Compound, Space group, System, Method, Result
InGa3Al2N6, P3m1, -, GGA-PBEsol, hole effective mass (harmonic mean over directions) 0.577 m0
Hf2ZrS3Se3, -, "2D sheet, uniaxially strained by +2% along a shortest lattice vector", GGA-PBEsol, valence band maximum below the vacuum level 5.88 eV
AgAl, P3m1, same cell size and shape as CoAl, GGA-PBEsol, average nearest-neighbour interatomic distance 2.491 Å; average of the 12 shortest interatomic distances from the Ag site 2.629 Å
HgSbS2, R-3m, -, GGA-PBEsol, ΔHf -0.14 eV per atom